Calculated properties

According to DSH+SOC, orthorhombic perovskite YInO3 (+1.5% equibiaxial strain in (001)) has a calculated smallest direct gap of 5.265 eV.
At the LMBJ level, tetragonal BeCdGe2P4 in I-4 shows a calculated smallest direct gap of 1.856 eV.
At the HSE level, KGaSnSeS3 in P1 shows a calculated smallest direct gap of 3.091 eV.
At the LAK level, rhombohedral strontium barium sulfide (SrBa3S4) in R-3m (with the lattice vectors of SrPb3S4) shows a calculated smallest direct gap of 2.734 eV.
At the ωB97X level, 4H-SiC in P6_3mc shows a calculated smallest direct gap of 9.577 eV. When SiC (cubic, F-43m) is measured, the smallest direct gap is 6.0 eV (300 K).
According to revPBE0, chalcopyrite CuInSe2 in I-42d has a calculated smallest direct gap of 1.428 eV. Experiment gives it a band gap of 1.04 eV (chalcopyrite, 300 K).
According to HSE, RbCdCl3 in P63/mmc has a calculated smallest direct gap of 4.923 eV.
According to HSE, tetragonal Tl2SeI4 in I4/mmm has a calculated smallest direct gap of 2.198 eV.